Computed values

Li6AgF12 in R-3 | DFT (r2SCAN) | saturation magnetic polarisation J_s: 0.059 T | spin polarization at the Fermi level: -100 %